First-principles data

When the band of the symmetric B-Cl stretch of Cl bonded to B (mixed with the skeletal bend at B bonded to two Cl and O; motion of the slab's own bonds; one mode per cell) at the reacting site after the step O-H* + BCl3 → O-BCl2* + HCl on α-cristobalite SiO2(101) with 4.9 single silanols per nm² (1.6 nm² cell) is calculated with PBEsol (remark: not checked against measurements; the product may have lower forms; less sure, as it couples to atoms that were held), the IR band intensity per simulation cell (electric field along the surface normal) is 21 km/mol.
When the band of the symmetric N-H stretch of hydrogen-bonded NH2 bonded to Si (one mode per cell) at the reacting site after the step N-H* + HfCl4 → N-HfCl3* + HCl on β-Si3N4(10-10) with 4.5 NH2 and 4.5 NH per nm² (1.3 nm² cell) is calculated with PBEsol (remark: not checked against measurements; the product may have lower forms; rough, from few k-points), the IR band intensity per simulation cell (sum over both field directions parallel to the surface) is 120 km/mol.